Computed values

Task: estimate the RPBE result for the (110) surface of Rh5Cu3Be8 [Pm-3m].
Answer: RPBE adsorption energy of H -0.50 eV

Task: estimate the RPBE result for the (110) face of cubic Al2CuPd [Fm-3m].
Answer: RPBE adsorption energy of H 0.23 eV, CO adsorption energy (RPBE) -0.26 eV and energy of adsorption of H minus that of CO using the Hammer–Hansen–Nørskov revised PBE (RPBE) functional 0.49 eV

Task: estimate the RPBE result for the (010) face of orthorhombic Ga2Mn5N [Cmmm] (slab: large).
Answer: RPBE adsorption energy of H -0.16 eV, RPBE adsorption energy of N 1.48 eV and ΔE_H* − ΔE_N* (RPBE) -1.64 eV

Task: estimate the RPBE result for the (201) face of orthorhombic Au5Cu2Ni [Pbam].
Answer: RPBE adsorption energy of H -0.14 eV, RPBE adsorption energy of S -0.96 eV and ΔE_H* − ΔE_S* (RPBE) 0.82 eV